DFT results

r²SCAN predicts that calcite LuBO$_{3}$ (temperature: 300) has a r2SCAN BTE lattice thermal conductivity along c at room temperature of 9.41 W/m-K.